Task: estimate the GGA-PBEsol result for the band of the Si-H stretch of SiH2 bonded to two Si (the lower in wavenumber of 2 such; one mode per cell) at the reacting site before the step Cl* + H* → HCl(g) (with one atom from each of two neighbouring top atoms that aren't dimerised (SiH-Cl and SiH-H); each site atom also has an outer H) on otherwise H-passivated Si(001)-(2×1) surface (A_cell = 2.4 nm²).
Answer: mean length of the stretching bonds 1.508 Å

Task: estimate the GGA-PBEsol result for the band of the O-H stretch of weakly hydrogen-bonded OH bonded to Si (2 modes per cell) at the reacting site before the step O-H* + O-HfCl3* → (O)2HfCl2* + HCl (earlier: HfCl4 binds at O-H and loses Cl as HCl) on amorphous SiO2 with 4.1 OH/nm² (A_cell = 1.5 nm²) (remark: one small patch, and a learned potential made the glass).
Answer: mean length of the stretching bonds 0.981 Å